DFT results

We ran r2SCAN on the (001) surface plane of calcium ferrite-type magnesium aluminate and found that its IP is 7.25 eV.

We ran r2SCAN on the (010) surface plane of RbAgPS3 in P21/c and found that its IP is 4.75 eV.

We ran r²SCAN+rVV10 on the (110) surface of SrZnSnSe4 in Ama2 and found that its IP is 6.16 eV.

We ran r2SCAN on the (001) surface plane of KV3O7 in C2/m and found that its IP is 4.07 eV.